First-principles data

Within r2SCAN+rVV10, monoclinic InMoO4F in C2/m, monoclinic (-3% uniaxial deformation along [001]) (remark: doubtful: it relaxed to a cell whose proportions differ from the given one's by over 8%) is found to have a volume of 15.6 Å³ per atom.
Within DFT-LDA, Ir4Ga3Al in P4/mmm is found to have a volume of 13.5 Å³ per atom.
Within PET-OMat-S (machine-learned potential), tetragonal ordered BeSe0.4Te0.6 in I-4m2, tetragonal is found to have a lowest optical phonon at the zone centre (negative if imaginary) of 67.90 cm⁻¹, a mean lattice thermal conductivity at 300 K of 34.42 W/(m K), a lattice thermal conductivity across the c axis at 300 K of 41.27 W/(m K) and a mean lattice thermal conductivity at 300 K with a single isotope of each element of 46.37 W/(m K).
D022 vanadium trialuminide in I4/mmm, tetragonal (+0.8% uniaxial deformation along [100]) was studied in DFT-LDA, where its calculated band gap equals 0.00 eV.